Computed values

compound  system  theory  remark  mean length of the stretching bonds [Å]
amorphous SiO2 slab bearing 4.1 OH per square nanometer of surface  band of the O-C stretch of CH3 bonded to O (mixed with the Si-O stretch of O bonded to Hf and Si; the 3rd highest in wavenumber of 3 such; 2 modes per cell) at the reacting site before the step O-H* + O-Hf(OMe)3* → (O)2Hf(OMe)2* + MeOH (earlier: Hf(OMe)4 monomer binds at O-H and loses OMe as MeOH), simulation cell of 1.5 nm²  rev-vdW-DF2  one small patch, and a learned potential made the glass  1.432